Pt₂YGe (space group P6₃/mmc, no. 194), neutral Ge-on-Y antisite (Ge(Y)), 32-atom host supercell | r2SCAN meta-GGA | mean outward shift of the defect site's first shell of neighbours -0.024 Å | largest shift of a host atom 0.137 Å
MgH₄O₂At₂ (space group C2/m, no. 12), neutral vacancy on the At sublattice (V(At)), 36-atom host supercell | HSE06 hybrid DFT | mean outward shift of the defect site's first shell of neighbours -0.028 Å | largest shift of a host atom 0.692 Å